Calculated properties

[r2SCAN] Pb4STe3 in C2/m, +0.75% uniaxial strain along [010]: minimum optical phonon frequency ω_min at the Γ point (imaginary modes negative) = -33.73 cm-1
[PBEsol] dinickel boride (Ni2B) in I4/mcm, +2.4% uniaxial strain along [001]: minimum optical phonon frequency ω_min at the Γ point (imaginary modes negative) = 140.4 cm-1